DFT (PBE) gives the tin lead selenide SnPb3Se4 [Cmmm] (biaxially strained by -1.5% in the (001) plane) a longest Se–neighbour distance in the first coordination sphere of 3.112 Å and an out-of-plane strain normal to (001) of 1.170 %. WC predicts that the strontium platinum arsenide SrPtAs [P63/mmc] has a DOS near EF (about ±0.2 eV) of 0.642 states/eV per atom.